{"formula": "Ca3Pd3Zn", "sg": "Cmcm", "xc": "r²SCAN", "bulk modulus [GPa]": 62}